Formula & Case & Theory & Mean coordination bond length ⟨Cr–O_lig⟩ [Å] & Average Cr–OH bond length [Å] & Cr–water bond distance (avg.) [Å] & no. of H-bonds donated to outer H₂O & Number of HOH···solute hydrogen bonds from the outer waters \\
\hline
Cr(H3SiO4)(OH)(H2O)4⁺ (aq) & octahedral, quartet, ligand bound by 1 O, protonated at O ×3; ligand, in any protonation state: silicate & B3LYP-D4/C-PCM with 12 explicit outer waters & 1.939 & 1.939 & 2.036 & 9 & 3 \\